| Crystal | Symmetry | Functional | Remark | Result |
|---|---|---|---|---|
| monoclinic Rb₂GeSe₃ | C2/m, #12 | HSEsol | - | calculated band gap 2.45 eV |
| orthorhombic AgMgP | Fddd, #70 | r²SCAN+rVV10 | - | formation energy -0.38 eV/atom |
| monoclinic Cs₃PuO₄(OH)₂·3H₂O | C2/c, #15 | r²SCAN+rVV10 | the magnetic order is undecided | magnetic moment 0.05 μB/atom |
| tetragonal PdCs₂I₂Cl₄ | I4/mmm, #139 | r²SCAN+rVV10 | - | density 4.43 g/cm³; energy above competing phases -26 meV/atom; cohesive energy 2.94 eV/atom |
| tetragonal InLiH₄ | I-4, #82 | r2SCAN | - | bulk modulus 4 GPa |
| orthorhombic Au₂Hg₃S₄ | C222, #21 | r²SCAN+rVV10 | - | formation energy -0.09 eV/atom |
| monoclinic Cu₂SeS₃ | Pm, #6 | r²SCAN+rVV10 | - | volume 16.9 Å³/atom |
| rhombohedral Mn₃Na₂F₁₂ | R-3, #148 | HSE06 | - | band gap by HSE06 2.32 eV |